First-principles data

- Pt on Mo's site in free-standing monolayer 2H-MoS2: rev-vdW-DF2 (remark: such values missed their lab check) acceptor level (0/-) above E_v 1.20 eV, acceptor level (0/-) below E_c 0.53 eV, (0/-1) charge transition level relative to the vacuum level -4.96 eV, double acceptor level (-/2-) above E_v 2.26 eV, double acceptor level (-/2-) below E_c -0.53 eV, (-1/-2) charge transition level relative to the vacuum level -3.90 eV
- 2H-aluminium nitride, Al-site vacancy adjacent to a Mg atom occupying an Al lattice site, lowest-energy structure taken separately for each charge: hybrid DFT (HSE06) (remark: the pair may not be bound; not checked against measurements) relaxation volume for q = -2, E_F at the VBM 9.8 Å3, trace of the relaxation volume tensor for q = -2, E_F at the CBM -4.2 Å3, rate of change of the formation energy with equibiaxial tensile strain in (001), charge -2, Fermi level at the top of the valence band -466 meV/%, strain sensitivity of the defect formation energy under [100] uniaxial tensile stress, signed minimum over orientations (q = -2, Fermi level at VBM) -188 meV/%, strain coefficient of the formation energy (tension positive) for uniaxial loading along [100] with free lateral relaxation, most positive over orientations, charge -2, Fermi level at E_V -154 meV/%
- interstitial Ga in phosphosilicate glass, one P to every eight Si, charge state +1, E_F at midgap, averaged over the lowest-energy site of each cell: DD-PBE0 on r2SCAN geometries (remark: not checked against measurements; the glass is a bond-switching model) E_sol (ref. free Ga atom) -2.64 eV
- gas-phase reaction SiEt → Si + Et: CCSD(T)//PBE0-D3(BJ) bond dissociation enthalpy (BDE) at 298 K 268.5 kJ mol⁻¹
- alpha-quartz silicon(IV) oxide (No. 154), Sn atom occupying a Si lattice site adjacent to a C atom occupying a Si lattice site, charge +1, spin 1/2, about C1 symmetry, nucleus: Si with 4 O at 1.60 to 1.67 Å, 1.67 Å from the atom with the most spin: hybrid DFT (HSE06) Voronoi atomic spin population ρ -0.004 electrons, l = 0 projected spin population in the atom's PAW sphere -0.004 electrons, N_p↑ − N_p↓ in the atom's PAW sphere -0.009 electrons, d-orbital spin population in the atom's PAW sphere 0.003 electrons
- amorphous In-Ga-Zn oxide (In:Ga:Zn = 3:1:2), O atom (bonded to 2 In and 1 Ga; 3.54 Å from the defect) at interstitial H (charge -1; as a hydroxyl; nearest metals Zn at 2.3 Å, Ga at 2.4 Å, Zn at 2.7 Å, In at 2.8 Å and Ga at 2.8 Å): HSE06 on r2SCAN geometries (remark: such values missed their lab check; a learned potential made the glass; it may ionize in a larger cell; metals trap two of the electrons, and in HSE06 such forms are almost never as stable as charge +1; includes a lasting rearrangement of the glass) ¹⁷O QCC (C_Q) -2.77 MHz
- isolated Li⁰–W⁰ atom pair, pair energy minus the sum of the isolated-atom energies, lowest state found: scalar-relativistic CCSD(T) (remark: not checked against measurements; lacks spin-orbit coupling, which matters here; less sure, as one determinant describes the pair poorly) interaction energy at a separation of 1.6 Å 2.735 eV, interaction energy at a separation of 2.2 Å -1.205 eV
- 0.25 ML O(hcp)/Ru(0001) in the (2×2) phase, reaction HfCl4 → HfCl3* + Cl*, 1.01 nm² surface unit cell: optB88-vdW//r2SCAN+rVV10 (remark: r2SCAN+rVV10 missed its lab check on barriers) E_a from the adsorbed state 0.43 eV, apparent barrier (transition state vs. separated reactants) -1.90 eV
- tetragonal P42/nmc HfO2 with Gd and Nb substituting 12.5% and 12.5% of the cations, respectively, unstressed, disorder represented by a single Hf24Gd4Nb4O64 quasirandom cell: DFT (LDA) (remark: not checked against measurements) short lattice constant of the pseudocubic cell 5.049 Å, intermediate pseudocubic lattice parameter 5.064 Å, length of the longest pseudocubic cell edge 5.112 Å
- disordered RuO2 layer on Ru(0001), with 3.8 OH per nm² (a model of ruthenium's native oxide), HfCl4 adsorbed on a full inhibitor layer of (dimethylamino)trimethylsilane (bound by SiMe3(NMe2) + H* → SiC3H9* + C2H7N; 2.5 per nm²), 1.57 nm² cell: optB88-vdW//r2SCAN+rVV10 (remark: not checked against measurements; its electronic state is in doubt; one patch of a glass that a learned potential made) E_ads of the molecule (negative = bound) -0.54 eV
- gaseous OsBr3, name: osmium tribromide: r2SCAN-D4//ωB97X-D3(BJ) (remark: not checked against measurements) IE_v 8.64 eV, adiabatic IP 8.20 eV, vertical first electron affinity 2.50 eV, electron affinity (adiabatic) 2.82 eV, VDE of the anion 3.43 eV
- hydroxylated bixbyite In2O3(111) (3.4 bridging OH per nm²) with adsorbed H2, 0.56 intact molecules per nm²: rev-vdW-DF2//r2SCAN+rVV10 (remark: not checked against measurements) E_slab+ads − E_slab − E_ads,free -0.08 eV
- the reaction Ti(NH2)Cl* → Ti(NH2)* + Cl* on N/Ti-terminated TiN(100): harmonic transition-state theory on optB88-vdW//rev-vdW-DF2 (remark: the same calculation in rev-vdW-DF2 missed its lab check on barriers) log10 of the forward rate constant in s⁻¹ at 200 °C -4.2, log10 of the forward rate constant in s⁻¹ at 300 °C -1.2, log10 of the forward rate constant in s⁻¹ at 400 °C 0.9, log10 k_b (s⁻¹ per site, unit coverages) at 300 °C 12.2
- bismuth-doped Hf0.5Zr0.5O2 in the polar Pca2_1 phase, Bi on 12.5% of cation sites with compensating V_O on 3.12% of O sites, no applied stress, one quasirandom Hf14Zr14Bi4O62 supercell, single-domain homogeneous reversal by way of the T phase (P4_2/nmc): r2SCAN+rVV10 volume per cation at the transition state 34.62 Å3, calculated bandgap energy (at the transition state) 2.51 eV
- monoclinic zirconium(IV) oxide, Ta atom occupying a Zr lattice site adjacent to a C atom occupying an O lattice site, q = -1, 4-coordinate O site, point group C1: RPBE at r2SCAN's lattice d(C–Ta) at the defect 1.987 Å
- isolated O⁰–Bi⁰ atom pair, most stable electronic state found within the spin-unrestricted approach: scalar-relativistic r2SCAN N_α − N_β at R = 1.1 Å 1, N_α − N_β at R = 1.2 Å 1, N_α − N_β at R = 1.3 Å 1, N_α − N_β at R = 1.4 Å 1, N_α − N_β at R = 1.5 Å 1, N_α − N_β at R = 1.6 Å 1
- O3/β-Si3N4(0001) adsorption system, bare surface, 0.67 intact molecules per nm²: HSE06-D3//r2SCAN+rVV10 (remark: not checked against measurements; the surface is metastable, as it has a lower form; at best metastable, as a reacted form is lower in r2SCAN+rVV10) E_slab+ads − E_slab − E_ads,free -3.09 eV
- Si dangling bond (backed by one Ge, one O and one Si) near the interface of HfO2/SiO2 on Si0.75Ge0.25(001) strained to Si, 0.6 Å into the Si0.75Ge0.25 from interface 1, the upper (001) face of Si0.75Ge0.25 against SiO2, total charge 0, reaction: Si-F + H2O → Si-OH + HF: hybrid DFT (HSE06) (remark: one path at one site in one model; the molecule starts bonded to another atom; not checked against measurements) energy of the final state relative to the initial state 1.88 eV
- aqueous conversion of [Co(HPO4)(H2O)5]⁺ (octahedral, singlet, ligand bound by 1 phosphoryl O, protonated at phosphoryl O) to [Co(H2PO4)(OH)(H2O)4]⁺ (octahedral, quintet, ligand bound by 1 phosphoryl O, protonated at phosphoryl O ×2), balanced by liquid water; ligand, in any protonation state: phosphate: PBE0-D3(BJ)/SMD//B3LYP-D4 with no outer waters (remark: not checked against measurements) standard free energy change ΔG° at 25 °C -22.8 kJ mol⁻¹
- interstitial hydrogen in amorphous indium gallium zinc oxide (In:Ga:Zn = 3:2:1), charge state -1, H bonded to two In atoms (1.85 and 1.87 Å), closest O 2.34 Å away from H: DFT (r2SCAN) (remark: a learned potential made the glass; this method's wavenumbers just missed their lab check) maximum harmonic vibrational wavenumber of H 1643 1/cm, net charge on H by Bader partitioning -0.43 e
- rutile (titanium(IV) oxide), H at an interstitial site adjacent to H at an interstitial site, charge +1, spin 1/2, about C1 symmetry, nucleus: H with 1 O at 0.98 Å and 1 Ti at 2.38 Å, part of the defect, 3.06 Å from the atom with the most spin: hybrid DFT (HSE06) (remark: this charge is never the stable one) eigenvalue of A(¹H) closest to zero -1.88 MHz, ¹H A-tensor principal component of second-largest magnitude -2.12 MHz, largest-magnitude eigenvalue of A(¹H) 4.14 MHz
- gas-phase reaction Ti(OH)(OMe)3 → Ti(OH)(OMe)2 + OMe: CCSD(T)//PBE0-D3(BJ) (remark: not checked against measurements) bond dissociation enthalpy (BDE) at 298 K 398.8 kJ mol⁻¹
- wurtzite GaN with Sr on 12.5% of the cation sites and Ti on 12.5% of the cation sites, stress-free, one quasi-random Ga36Sr6Ti6N48 cell, uniform polarization reversal through the layered hexagonal structure: HSE06 on r2SCAN+rVV10 geometries (remark: not checked against measurements) polarization switching barrier 359.0 meV per formula unit
- W2C (P-31m), Ru migration by the interstitial mechanism: RPBE on r2SCAN geometries (remark: not checked against measurements) migration energy in the (001) plane 0.75 eV, migration barrier in all three dimensions 1.66 eV, solution energy at the highest saddle point, relative to bulk Ru 5.74 eV
- amorphous InGaZnO4, O atom (bonded to 1 In, 1 Ga and 2 Zn; 3.38 Å from the defect) at an O vacancy (charge +2; the missing O was bonded to 2 In, 1 Ga and 1 Zn; nearest metals In at 2.3 Å, Zn at 2.4 Å, In at 2.5 Å, Ga at 2.8 Å and Zn at 3.3 Å): LAK on r2SCAN geometries (remark: such values missed their lab check; a learned potential made the glass) ¹⁷O QCC (C_Q) 2.75 MHz
- InP (F-43m) with Si on 6.25% of the P sites (1.2×10²¹ cm⁻³), periodic array of neutral dopants, at the undoped r2SCAN+rVV10 lattice, no spin-orbit coupling: LAK on r2SCAN geometries (remark: the same calculation in HSE06 missed its lab check) calculated shift in bandgap energy from the undoped to the doped crystal (host-like band edges) -0.082 eV
- GaSb (F-43m), O on Sb's site at the coherent twin boundary on (111), a rotation twin, charge +1: DFT (r2SCAN) (remark: not checked against measurements) dopant segregation energy at the site closest to the fault plane, taken from the side of the polar fault with the lower dopant energy, negative values meaning segregation is favored -0.058 eV
- adlayer of Cp on Si-terminated tetragonal WSi2(112), 1.66 nm² surface supercell: optB88-vdW//rev-vdW-DF2 (remark: not checked against measurements) mean formation energy per adsorbate at 4.2 per nm², against CH4(g) and H2(g) 5.11 eV, mean formation energy per adsorbate at 4.8 per nm², against CH4(g) and H2(g) 5.26 eV
- V_O with 2 added H near the a-Al2O3/a-InGaZnO4 interface, 0.4 Å into the a-Al2O3 from interface 2: DFT (r2SCAN) (remark: one site in one model; not checked against measurements) E_bind(2 H) referenced to free atoms, positive for binding, q = 0 for both initial and final states 4.35 eV
- the gas-phase dissociative ionization e⁻ + nBuOH → nBu + OH⁺ + 2 e⁻, parent molecule: 1-butanol: PBE0-D3(BJ)//ωB97X-D3(BJ) E_th (thermochemical, 0 K) 16.80 eV
- Mo(110) surface with a 1/2 ML (2×1) oxygen overlayer in threefold sites, surface Mo atom (bonded to O and 10 Mo, and to Ru of the adsorbate; 1.1 Å below the adsorbate-free surface's top heavy atom; one of 2 alike) beside reacted (benzene)(1,3-cyclohexadiene)ruthenium (split into C6H8Ru (on Mo and O) and C6H6 (with no bond to the surface)), coverage 0.89 × 10¹⁴ cm⁻²: PBEsol ΔSCF on r2SCAN+rVV10 geometries (remark: its lab check passed, but had no case like this; other products may be lower) binding energy E_b of the molybdenum 3d5/2 level with respect to the Fermi energy after calibration to one experimental line 228.05 eV, Mo 3d5/2 chemical shift referenced to the substrate's own Mo 3d5/2 line 0.15 eV
- acid dissociation C6H6NO2⁺ ⇌ C6H5NO2 + H⁺ in water, ligand, in any protonation state: picolinate: LC-ωPBE-D3(BJ)/SMD//B3LYP-D4 with no outer waters and a literature proton hydration energy (remark: the same calculation in ωB97M-V/SMD missed its lab check; the method's mean absolute error on like measurements is 3.8 log units) pKa (25 °C) 0.5